a-SiO₂ terminated by OH at an areal density of 4.1 nm⁻², band of the Si-Cl stretch of Cl bonded to Si (mixed with the skeletal bend at Si bonded to two C, Cl and O; one mode per cell) at the reacting site after the step O-H* + SiMe3Cl → O-SiMe2Cl* + CH4, slab model with a cell area of 1.5 nm²; rev-vdW-DF2 (remark: one small patch, and a learned potential made the glass; the product may have lower forms); mean bond length ⟨r⟩ of the stretching bonds 2.114 angstrom
Si(110) surface with all other sites capped by H, band of the Si-H stretch of SiH bonded to three Si (one mode per cell) at the reacting site after the step SiH3* → SiH* + H2(g) (at two bonded surface atoms (Si-SiH3 and Si-H)), slab model with a cell area of 1.3 nm²; r²SCAN+rVV10 (remark: the product may have lower forms); mean bond length ⟨r⟩ of the stretching bonds 1.492 angstrom; Cartesian IFC between the bonded atoms in the bond direction 16.0 eV/Å²
β-phase Si₃N₄ (0001) surface with areal densities of 6.0 NH₂/nm² and 6.0 NH/nm², band of the antisymmetric N-H stretch of hydrogen-bonded NH2 bonded to Si (one mode per cell) at the reacting site after the step N-H* + Hf(MeCp)2Me(OMe) → N-Hf(MeCp)2(OMe)* + CH4, slab model with a cell area of 1.5 nm²; DFT-PBEsol (remark: the product may have lower forms); mean bond length ⟨r⟩ of the stretching bonds 1.023 angstrom
(2×1)-reconstructed Ge(100) surface with each dimer capped by one OH and one H and all OH on the same side of the row, band of the C-C stretch of CH3 bonded to C (mixed with the N-C stretch of CH3 bonded to N; rock of CH3 bonded to C; the lower in wavenumber of 2 such; one mode per cell) at the reacting site after the step O-H* + Hf(NEtMe)4 → O-Hf(NEtMe)3* + HNEtMe, slab model with a cell area of 1.3 nm²; DFT-PBEsol (remark: the product may have lower forms); mean bond length ⟨r⟩ of the stretching bonds 1.523 angstrom